| Formula | Space group | Case | Functional | Remark | Formation energy from the elements [eV per atom] |
|---|---|---|---|---|---|
| Al2LaO6Sc | I-42m | - | DFT-PBEsol | - | -3.27 |
| Al3Cu2Ir | Fmm2 | - | DFT-PBEsol | - | -0.25 |
| CuInF2Cl2 | P4mm | - | DFT (LDA) | - | -1.43 |
| MgCdZn2Te4 | Pm | - | DFT-PBE | - | -0.55 |
| Si4TiV | F222 | - | DFT-r2SCAN | doubtful: it includes the strain energy of another functional's geometry | -0.47 |
| MoCrBi4 | C2 | - | revTPSS | doubtful: it includes the strain energy of another functional's geometry | 0.38 |
| InGa2AlP4 | R3m | - | MACE-MPA-0 (machine-learned potential) | - | -0.40 |
| GeMoSi3Ta | P4mm | - | DFT-PBE | doubtful: it includes the strain energy of another functional's geometry | -0.34 |
| Si3Se2O4 | C2 | - | SCAN | doubtful: it includes the strain energy of another functional's geometry | -2.06 |
| Ni5PtSi3 | Amm2 | - | DFT (LDA) | doubtful: it includes the strain energy of another functional's geometry | -0.61 |
| Sr3Zr2HfO9 | P-3m1 | - | DFT-PBE | - | -3.31 |
| Mo3SeTaTe7 | - | sheet | PET-MAD-S 1.6 (machine-learned potential) | doubtful: it includes the strain energy of another functional's geometry | -0.32 |
| HgS3Se2Zn4 | R3m | - | PET-MAD-S 1.6+D3(BJ) (machine-learned potential) | - | -0.80 |
| PbCaRu2O6 | I-42m | - | DFT-PBEsol | doubtful: it includes the strain energy of another functional's geometry | -1.53 |
| AuScHg2 | Fm-3m | - | DFT-PBEsol | - | -0.74 |
| C6PbSi5 | P3m1 | - | DFT-r2SCAN | doubtful: it includes the strain energy of another functional's geometry | 0.11 |